Simulation summary

r2SCAN+rVV10 gives the (0001) surface plane of As2Au3K3 (space group #166) an ionisation energy by the slab's functional of 2.54 eV and an electron affinity by the slab's functional of 1.47 eV. r2SCAN+rVV10 gives the (10-10) surface plane of AlAsGaP (space group #156) an ionisation energy by the slab's functional of 5.44 eV and an electron affinity by the slab's functional of 3.91 eV. r2SCAN predicts that the (0001) surface plane of AlO2Tl (space group #155) has an ionisation energy by the slab's functional of 5.20 eV and an electron affinity by the slab's functional of 2.23 eV. r2SCAN+rVV10 gives the (11-22) surface of SrTiTeO6 (space group P312) (against: Si) an ionisation energy by the slab's functional of 7.24 eV and an electron affinity by the slab's functional of 4.14 eV. r2SCAN+rVV10 predicts that the (110) surface plane of copper tantalum telluride (space group #215) has an ionisation energy by the slab's functional of 4.60 eV and an electron affinity by the slab's functional of 3.33 eV. r2SCAN+rVV10 predicts that the (10-14) surface plane of Bi2O4STh (space group #166) (against: water) has an ionisation energy by the slab's functional of 5.50 eV and an electron affinity by the slab's functional of 2.87 eV. r2SCAN+rVV10 predicts that the (110) surface plane of zinc-blende aluminum monophosphide (space group #216) has an ionisation energy by the slab's functional of 5.96 eV and an electron affinity by the slab's functional of 4.09 eV.